Calculated properties

- Cs₂SnCl₄I₂ [I4/mmm]: PBEsol+D3(BJ)-ATM arithmetic mean of the Voigt and Reuss shear moduli 7.07 GPa, Young's modulus E in the Hill approximation 18.61 GPa, elastic stiffness c11 26.54 GPa, elastic stiffness c12 11.51 GPa, elastic stiffness c13 14.86 GPa, elastic stiffness c33 18.31 GPa
- Li₂MgH₄ [I4/mmm]: r2SCAN computed minimum direct band gap 4.658 eV
- Mo₂SSe₂Te [R3m], +2.4% isotropic strain within the (0001) plane: r2SCAN+D3(BJ) strain energy 15.60 meV/atom, mean in-plane stress (negative in compression) 4.836 GPa
- Ti₄Ta₄CrMo [P1̄], -3.6% isotropic strain within the (001) plane: HSE06 density of states within about 0.2 eV of the Fermi energy 0.854 states/eV per atom, strain energy 40.34 meV/atom, mean in-plane stress (negative in compression) -10.96 GPa
- Ta₄Nb₃ [I4/mmm]: PBEsol (remark: without LO-TO splitting) top zone-centre optical mode 199 1/cm
- Mg₂Hg₂ZnS₅ [I4̄m2]: r2SCAN (remark: without LO-TO splitting) top zone-centre optical mode 376 1/cm
- Pd₂Ni₂GeSi [P4mm]: r2SCAN-L volume per atom 13.3 Å³ per atom
- B₂AsSb [R3m], +1.6% isotropic strain within the (0001) plane: TM strain energy 7.282 meV/atom, mean in-plane stress (negative in compression) 4.573 GPa
- SrAlSi [I4₁md], at the lattice parameters of SrGaSi: r2SCAN phonon-limited basal-plane resistivity at room temperature 66.69 μΩ-cm, c-axis resistivity due to electron-phonon scattering at room temperature 78.12 μΩ-cm, total EPC strength λ 0.845, mean free path of electrons at room temperature 3.003 nm
- CdZn₄Se₄Te [R3m], +0.8% isotropic strain within the (112̄0) plane: Stillinger-Weber (force field) volume per atom 25.0 Å³ per atom
- ordered Sn₀.₇₅Ge₀.₂₅Se [Pm], uniaxial [010] strain of -1.5%: r2SCAN+rVV10 volume per atom 26.3 Å³ per atom
- AgCuGa₂Se₄ [I4̄2m]: r2SCAN+D3(BJ)-ATM E_f -0.51 eV/atom